First-principles data

Calculations on orthorhombic NpCmPo6 (Amm2) with r²SCAN+rVV10 yield a Fermi-level density of states g(E_F) in the presence of SOC of 0.34 per eV per atom.
With r²SCAN+rVV10, we obtain for HfTiTe4 (P2/m) a Fermi-level density of states g(E_F) in the presence of SOC of 0.36 per eV per atom.